Calculated properties

compound & space group & system & theory & lowest optical phonon at the zone centre (negative if imaginary) [cm⁻¹] \\
\hline
orthorhombic HfWSiPd & Pmmm, #47 & lattice parameters set to HfWSiGe values & PET-OMAD-S (machine-learned potential) & 46.57 \\